DFT results

zinc-blende InP, Nb_In, in the q = +2 charge state by PBEsol (remark: from a small supercell, whose images affect the defect strongly) -> Nb self-force constant (same in all directions) 16.3 eV/Å²